Simulation summary

BaAlGaO4 (P1) by LDA (remark: doubtful: the cell and its end members may not have kept one structure) => ΔH_mix relative to BaAl2O4 (C2) and BaGa2O4 (C2) 10.89 meV per atom